Simulation summary

DFT (r2SCAN) gives tin-119 Mössbauer spectra of FeSn4 (space group I4/mmm, tetragonal) a Sn isomer shift δ (vs. CaSnO3 or SnO2) of 2.18 mm/s, a ΔEQ(Sn) of -1.02 mm/s, a Vzz at the Sn nucleus of 12.0 ×10²¹ V/m² and a (Vxx − Vyy)/Vzz at the Sn site of 0.38. DFT (r2SCAN) predicts that tin-119 Mössbauer spectra of CaMg2Pd2Sn2 (space group R-3m, rhombohedral) has a Sn isomer shift δ (vs. CaSnO3 or SnO2) of 1.90 mm/s, a ΔEQ(Sn) of 0.19 mm/s, a Vzz at the Sn nucleus of -2.32 ×10²¹ V/m² and a (Vxx − Vyy)/Vzz at the Sn site of 0.00.